{"compound": "InGaZnO₄ quenched into the amorphous state at 3 K ps⁻¹", "system": "O atom (bonded to 3 In and 1 Ga; 2.74 Å from the defect) at interstitial H (charge +1; as a hydroxyl; nearest metals Ga at 2.3 Å, In at 2.5 Å, In at 2.8 Å, In at 3.1 Å and Zn at 3.2 Å)", "method": "DFT-r2SCAN", "remark": "not checked against measurements; a learned potential made the glass; without the cell's charged background, about 0.2 eV higher per unit of positive charge; with the core hole its sign may differ", "initial-state O 1s binding-energy shift (relative to its element's mean in the defect-free film) [eV]": 0.49, "initial-state O 1s binding-energy shift (relative to the same atom without the defect) [eV]": -0.03}